| formula | symmetry | method | result |
|---|---|---|---|
| C16H8N2 | P-1 | HSE06+D3 | calculated smallest direct gap 2.258 eV; hole mass (harmonic mean over directions) 3.241 m_e |
| TaCo₂ | I4/mmm, #139 | vdW-DF-cx | magnetic moment 0.64 μB/atom |